Crystal & Symmetry & System & Method & Remark & Result & measured \\
\hline
FePt2Mn & P4/mmm & - & GGA-PBEsol & not the ground state & D$_{calc}$ 15.28 g/cc; average nearest-neighbor distance 2.662 Å; lattice constant a 3.844 Å; unit-cell parameter c 3.684 Å; average distance from the Mn site to its 12 nearest neighbors 2.681 Å & - \\
L12 TiPt3 & Pm-3m & - & GGA-PBEsol & without LO-TO splitting & highest phonon wavenumber at q = 0 (without LO–TO splitting) 178 cm⁻¹ & - \\
BiSbSe3 & - & sheet & GGA-PBE & - & average nearest-neighbor distance 2.816 Å; thickness between the outermost atoms 6.987 Å; lattice constant a 4.115 Å; b 7.177 Å; first-shell ⟨d⟩ at the Se site 2.960 Å & - \\
In$_5$AlP$_6$ & Pm & -1% biaxial strain in the (001) plane & GGA-PBE & - & computed band-gap energy 0.80 eV & - \\
ordered Al$_{0.5}$In$_{0.5}$N & P3m1 & - & HSE & - & computed lowest direct bandgap 1.983 eV & Al0.5In0.5N (alloy, wurtzite, P63mc): optical gap 2.56 eV (film, sputtered on sapphire, degenerate n-type 10^20-10^21 cm-3, Burstein-Moss shifted) \\
LiVBr4 & I41md & - & revPBE & - & magnetic moment 0.33 μ_B/atom & - \\
Au$_2$BiAsO$_8$ & C2 & +3% uniaxial strain along [100] & GGA-PBEsol & - & computed band-gap energy 1.03 eV & - \\
tetragonal strontium zirconium trioxide & - & +1.2% biaxial strain in the (001) plane & GGA-PBEsol & - & strain perpendicular to the (001) plane -0.600 % & - \\